Calculated properties

According to r2SCAN-D4//ωB97X-D3(BJ), the gas-phase ion-pair dissociation e⁻ + ReF₃ → ReF₂⁺ + F⁻ + e⁻ (remark: not checked against measurements) has a thermodynamic threshold energy at 0 K of 10.58 eV.
At the dielectric-dependent range-separated hybrid r2SCAN level, Y_Mo–V_S complex in free-standing monolayer 2H-MoS₂ shows a stable charge state, max. of 1 e and a most negative stable charge state of -2 e.
At the r2SCAN+rVV10//rev-vdW-DF2 level, SiI2(CH3)2 adsorbed on Cu(111) (remark: the same calculation in rev-vdW-DF2 missed its lab check on binding energies) shows a harmonic Gibbs free energy of adsorption at 10 Pa and 200 °C of 0.30 eV, a harmonic Gibbs free energy of adsorption at 10 Pa and 300 °C of 0.56 eV and a harmonic Gibbs free energy of adsorption at 10 Pa and 400 °C of 0.81 eV.
According to PBEsol + dilute-defect thermodynamics with r2SCAN vibrations, an yttrium self-interstitial (Yᵢ) in YAl₂ (space group Fd3̄m) (lowest-energy non-dumbbell interstitial found, in an open site) (remark: not checked against measurements) has a log10 ceq (per lattice site) at 400 °C, stoichiometric composition of -39.0, a base-10 logarithm of the equilibrium number of defects per lattice site at 400 °C in off-stoichiometric material with 0.2 at.% excess aluminum of -44.6 and a base-10 logarithm of the equilibrium number of defects per lattice site at 400 °C in off-stoichiometric material with 0.2 at.% excess yttrium of -33.3.
At the PBE0-D3(BJ) on r2SCAN+rVV10 geometries level, the reaction Si-N + NH3 → Si-NH2 + H-N of one molecule with one Si-N bond in hydrogenated amorphous silicon nitride (SiN:H) with 20% H (modelled as Si44N62H26) (at one 1.78 Å bond picked for a low transition state, with the attacked Si bonded to 1 H and 3 N, and the leaving N to 3 Si at angles of 107° and 120° to the bond) (remark: not checked against measurements; the glass is a bond-switching model) shows an encounter complex energy relative to the infinitely separated molecule and glass of 0.25 eV.
According to a collision-limit estimate on ωB97M(2)//PBE0-D3(BJ) with Lindemann falloff, the gas-phase reaction SiH2I2 → SiH2I + I (remark: not checked against measurements) has a log10 of an upper bound on the rate constant in s⁻¹ at 300 °C, in 100 Pa of N₂ of -13.3.
At the LAK on r2SCAN geometries level, an O atom (bonded to 2 In, 1 Ga and 1 Zn; to 2 In and 1 Ga without the defect; 3.41 Å from the defect) at interstitial H (charge -1; as a hydroxyl; nearest metals Ga at 2.4 Å, In at 2.8 Å, In at 2.8 Å, Ga at 2.9 Å and Zn at 2.9 Å) in amorphous InGaZnO4 of low density (5.53 g/cm³) (remark: such values missed their lab check; a learned potential made the glass; it may ionize in a larger cell; metals trap two of the electrons, and in HSE06 such forms are almost never as stable as charge +1; includes a lasting rearrangement of the glass) shows a ¹⁷O quadrupolar coupling constant C_Q of 3.62 MHz.
At the harmonic transition-state theory on r2SCAN+rVV10//rev-vdW-DF2 level, CHCCHCHCCHO* → CHCCHCHC* + HCO* on W(110) (remark: the same calculation in rev-vdW-DF2 missed its lab check on barriers) shows a log10 of the forward rate coefficient in s⁻¹ at 200 °C of 4.6, a log10 of the forward rate coefficient in s⁻¹ at 300 °C of 6.1, a log10 of the forward rate coefficient in s⁻¹ at 400 °C of 7.2 and a log10 of the backward rate constant in site⁻¹ s⁻¹ at 300 °C and unit coverages of 0.4.
At the r2SCAN+rVV10 level, a free-standing (010) slab of monoclinic (P21/c) Hf₀.₅Zr₀.₅O₂ with 6 cation layers (Hf and Zr ordered on alternate planes, bare slab biaxially strained by -1.5%) (remark: not checked against measurements) shows a bulk in-plane stress parallel to the 5.03 Å cell axis at the film's strain (negative if compressive) of -4.22 GPa, an in-plane σ_bulk perpendicular to the 5.03 Å cell edge at the same strain (σ > 0 in tension) of -3.52 GPa, a magnitude of the in-plane shear stress along the 5.03 Å cell edge in the bulk crystal at the same strain of 1.37 GPa, a surface stress fxx (x along the 5.03 Å cell edge, tensile > 0) of -0.55 N/m, a surface stress f⊥ (perpendicular to the 5.03 Å cell edge, positive for tension) of 2.37 N/m and a magnitude of the surface stress fxy (x along the 5.03 Å cell edge) of 0.33 N/m.
At the a mean-field microkinetic model on rev-vdW-DF2 (worse than guessing on published processes) level, thermal ALD of PtSi on Si-terminated PtSi(011) (axes b < a < c) from Pt(MeCp)(CH3)3, then SiH4 (doses: 10 Pa for 2 s then 100 Pa for 10 s, with 5 s purges) (remark: this model missed its lab check; growth from the precursor alone may be false; the model has no sink for the precursor's carbon, so any that stays limits growth; saturation is unsure, as dense layers rebuild the surface; no growth of PtSi, with solid C favoured; that may be false, as this functional puts deposition too far uphill) shows a net Pt growth per cycle at 300 °C of 0.00 atoms/nm², a net Si growth per cycle at 300 °C of 0.00 atoms/nm², a net Pt growth per cycle at 400 °C of 0.0071 atoms/nm² and a net Si growth per cycle at 400 °C of 0.0071 atoms/nm².
According to r2SCAN ΔSCF on r2SCAN+rVV10 geometries, a surface Al atom (bonded to 4 O; 3.0 Å below the surface's top heavy atom; one of 4 alike) of amorphous Al₂O₃ surface with OH at an areal density of 7.2 nm⁻² (remark: one small patch, and a learned potential made the glass; the surface is metastable, as it has a lower form) has a XPS chemical shift of Al 2p3/2 from the substrate component of 0.11 eV, an Al 2p3/2 XPS shift due to initial-state effects, measured from the substrate's own peak of -0.15 eV and an Al 2p3/2 XPS shift due to final-state effects, measured from the substrate's own peak of 0.26 eV.
At the PBEsol level, C (space group Fd3̄m) (shear plane (001), shear direction [110], remaining stresses zero) shows a shear force per unit deformed area at 1.4% shear strain of 8.05 GPa, a shear force per unit deformed area at 3.5% shear strain of 20.0 GPa, a shear force per unit deformed area at 7% shear strain of 39.4 GPa, a shear force per unit deformed area at 10.5% shear strain of 57.7 GPa, a shear force per unit deformed area at 14% shear strain of 74.0 GPa and a shear force per unit deformed area at 17.5% shear strain of 87.7 GPa.
According to B2GP-PLYP-D3(BJ)//ωB97X-D3(BJ), the gas-phase dissociative electron attachment e⁻ + ZnMe(OSiH3) → Zn(OSiH3) + CH3⁻ (remark: not checked against measurements) has a thermodynamic threshold energy at 0 K of 3.26 eV.
At the PBE0-D3(BJ)//ωB97X-D3(BJ) level, the gas-phase ion-pair dissociation e⁻ + SiHFClBr → SiHFBr⁺ + Cl⁻ + e⁻ (remark: not checked against measurements) shows a thermodynamic threshold energy at 0 K of 9.21 eV.
At the harmonic transition-state theory on RPBE//rev-vdW-DF2 level, the reaction Zr(cyclo[CCHCHCHCH])(N(CH3)2)3* → Zr(N(CH3)2)3* + cyclo[CCHCHCHCH]* on Si-terminated ZrSi2(021) (axes c < a < b) shows a log10 of the forward rate coefficient in s⁻¹ at 200 °C of 0.7, a log10 of the forward rate coefficient in s⁻¹ at 300 °C of 3.1, a log10 of the forward rate coefficient in s⁻¹ at 400 °C of 4.8 and a log10 of the backward rate constant in site⁻¹ s⁻¹ at 300 °C and unit coverages of 1.2.
At the ωB97X-D3(BJ) level, gaseous IrH(CH3O)Cp(CO) shows a dipole moment μ of 3.76 D.
At the PBE0-D3(BJ)/SMD//B3LYP-D4 level, Si–Si bond rupture in aqueous medium with F⁻ as the etching species (silicon represented by the cluster Si(SiH₃)F₂–SiH₃) (3 additional explicit water molecules, 1 M etchant, associative mechanism) (remark: this method missed its lab check; no saddle was found, so a constrained structure stands in for it) shows a ΔG(TS2, Si–Si cleavage) vs. separated reactants at 25 °C of 57.9 kJ mol⁻¹.
According to DD-PBE0 on HSE06 geometries, a silicon vacancy (V(Si)) in alpha-quartz SiO₂ (charge -3, spin 1/2, about C1 symmetry, nucleus: Si with 4 O at 1.61 to 1.62 Å, part of the defect, 3.88 Å from the atom with the most spin) (remark: HSE06, which gave the structure, may spread the hole too far; the isotropic part lacks core polarization) has a Si-29 contact hyperfine constant of 0.01 MHz and a silicon-29 dipolar hyperfine coupling constant (A∥ − A_iso)/2 of -0.23 MHz.
According to r2SCAN-D4//PBE0-D3(BJ), the gas-phase reaction Al(CH3CH(CH3)O)I2 → Al(CH3CH(CH3)O)I + I (remark: not checked against measurements) has a ΔH_rxn at 298 K of 322.1 kJ mol⁻¹.
According to LC-ωPBE-D3(BJ)/SMD//B3LYP-D4, the cleavage of the Si–O bond by aqueous OH⁻ in the Si(OH)₂F-OSi(OH)₃ cluster model of SiO₂ (2 additional explicit water molecules, 1 M etchant, associative mechanism) (remark: this method missed its lab check) has a ΔG‡(25 °C, largest rise from reactants or any earlier minimum) of 44.1 kJ mol⁻¹ and a log10 k (Eyring, per bond, k in s⁻¹, 25 °C, 1 M etchant) of 5.1.
According to transition-state theory on r2SCAN+rVV10, the reaction O-H* + Hf(NEtMe)4 → O-Hf(NEtMe)3* + HNEtMe (Hf(NEtMe)4 = tetrakis(ethylmethylamido)hafnium) at a full inhibitor layer of trimethoxy(propyl)silane (bound by Si(nPr)(OMe)3 + H* → SiC5H13O2* + CH4O; 2.5 per nm²), less one molecule per cell, on a-HfO₂ slab with 6.7 surface OH per nm² (supercell area 1.19 nm², p_gas = 10 Pa) (remark: not checked against measurements; crowded by its periodic images; one patch of a glass that a learned potential made; with estimated vibrations) has an Arrhenius activation energy of the surface reaction starting from the adsorbed state at 250 °C of 1.22 eV, a log10 of the prefactor of the reaction from the adsorbed state in s⁻¹ at 250 °C of 10.1 and a log10 of the first-order rate constant for reaction of the adsorbed species, in s⁻¹, at 250 °C of -1.6.
At the r2SCAN-D4//ωB97X-D3(BJ) level, the gas-phase electron-impact dissociative ionization Cu(allyl) + e⁻ → Cu⁺ + allyl + 2e⁻ (remark: not checked against measurements) shows a thermodynamic threshold energy at 0 K of 10.07 eV.
According to RPBE//rev-vdW-DF2, SiF(CH₃)₃* → SiF(CH₃)₂* + CH₃* on Ir(111) (remark: not checked against measurements) has a reaction energy E_rxn, non-interacting separate adsorbates of -0.42 eV.
At the r2SCAN-D4//ωB97X-D3(BJ) level, the gas-phase dissociative ionization e⁻ + Ir(C5Me5)(CO) → Ir(CO) + C5Me5⁺ + 2 e⁻ (remark: not checked against measurements; a ground state's spin is unsure) shows a thermodynamic threshold energy at 0 K of 9.93 eV.